Simulation summary

freestanding (011)-oriented monoclinic HfO2 (P21/c) thin film with a thickness of 8 cation layers, with 3 adsorbed HF per face in a 37 Å² surface unit cell / r2SCAN on r2SCAN+rVV10 geometries (remark: not checked against measurements; sensitive to the arrangement of H) / size of the vacuum-level shift from one face to the other: 0.00 eV